Calculated properties

| formula | space group | system | theory | remark | result |
|---|---|---|---|---|---|
| diamond (carbon) | - | Mg-Ge pair (Mg_C–Ge_C), net spin 0 μB at charge 0 and 1 μB at charge -1 | DD-r²SCAN | it has rearranged away from the named sites; such values missed their lab check | emission bandwidth at 0 K for hole capture by a center of charge -1 0.51 eV |
| H/Si(100)-(2×1) (1 ML, one H per dimer atom) | - | surface Si atom (bonded to H and 2 Si; level with the adsorbate-free surface's top heavy atom) beside adsorbed atomic Cl, coverage 0.85 per nm² | PBEsol ΔSCF on r²SCAN+rVV10 geometries | its lab check passed, but had no case like this; a bond of the surface opens | BE(Si 2p3/2) relative to E_vac of the surface prior to adsorption (single-line experimental calibration) 104.04 eV; ΔBE(Si 2p3/2) vs. the substrate peak 0.05 eV |
| bare Pt(111) | - | C atom (bonded to O and 2 C, and to Pt of the surface) of intact adsorbed acetylacetone (enol), coverage 0.94 per nm² | r²SCAN ΔSCF on r²SCAN+rVV10 geometries | not checked against measurements | core-level C 1s binding-energy shift (relative to C bonded to O and 2 C in gaseous Hacac, 1.25, 1.43 and 1.50 Å from its heavy neighbours, after adding the adsorbate-free surface's work function) -1.77 eV; initial-state part of the C 1s shift (relative to C bonded to O and 2 C in gaseous Hacac, 1.25, 1.43 and 1.50 Å from its heavy neighbours, after adding the adsorbate-free surface's work function) 1.47 eV; final-state (screening) part of the C 1s shift (relative to C bonded to O and 2 C in gaseous Hacac, 1.25, 1.43 and 1.50 Å from its heavy neighbours, after adding the adsorbate-free surface's work function) -3.24 eV |
| NbN (niobium nitride) | #225 | in shear on (111) along [-1-12], other stresses relaxed | DFT (r2SCAN) | in r2SCAN the structure is unstable, or nearly so, even before it's strained | energy increase ΔE relative to the unsheared crystal at 21% shear strain 196.1 meV per atom; energy increase ΔE relative to the unsheared crystal at 24.5% shear strain 248.2 meV per atom; energy increase ΔE relative to the unsheared crystal at 28% shear strain 302.2 meV per atom; energy increase ΔE relative to the unsheared crystal at 29.9% shear strain 331.2 meV per atom; energy increase ΔE relative to the unsheared crystal at 31.5% shear strain 354.3 meV per atom; energy increase ΔE relative to the unsheared crystal at 33.2% shear strain 378.5 meV per atom |
| HfSiO₄ (hafnium silicate) | #141 | Ti-La pair (Ti_Hf–La_Hf), charge +1, spin 1, about C1 symmetry | r²SCAN on HSE06 geometries | - | combined contribution of all hafnium atoms to the net spin magnetisation -0.04 electrons; combined contribution of all lanthanum atoms to the net spin magnetisation 0.01 electrons; combined contribution of all oxygen atoms to the net spin magnetisation 2.06 electrons; combined contribution of all silicon atoms to the net spin magnetisation -0.03 electrons; combined contribution of all titanium atoms to the net spin magnetisation -0.01 electrons |
| 3C-silicon carbide | #216 | Cu-for-Si substitution, 3C polytype, charge -1, spin 1, about C3v symmetry, nucleus: Si with 4 C at 1.82 to 1.90 Å, 3.03 Å from the atom with the most spin, mean of 3 alike | DD-PBE0 on HSE06 geometries | the isotropic part lacks core polarization | ²⁹Si isotropic hyperfine coupling constant -5.18 MHz; ²⁹Si anisotropic HFCC A_aniso (A∥ = A_iso + 2A_aniso) -0.73 MHz |
| SiH₃SiH₂(ads) on TaSi₂(10-12) (Si-term., 3.9 N(CH₃)₂/nm² preadsorbed) | - | 1.53 nm² cell | rev-vdW-DF2 | the surface itself rearranges; an adsorbed state may be short-lived | shortest Si-Si bond length at the adsorbate/surface interface 2.51 Å; closest Si(ads)–Ta(surf) contact 2.61 Å; closest H(ads)–Ta(surf) contact 1.88 Å; longest Si-H bond length in the adsorbate 1.70 Å; intra-adsorbate Si–Si bond length 2.36 Å |
| bare Cu(111) | - | Pt atom (in C8H13Pt; bonded to 7 C, and to 3 Cu of the surface) of the adsorbed product of the step Pt(MeCp)Me3 → Pt(MeCp)Me2* + Me*, coverage 1.14 per nm² | PBEsol ΔSCF on r²SCAN+rVV10 geometries | its lab check passed, but had no case like this; its calibration, in a metal, may not carry over; the product may have lower forms; less sure for a transition metal in a compound | Pt 4f7/2 core-level binding energy relative to EF (calibrated against one experimental peak) 72.40 eV |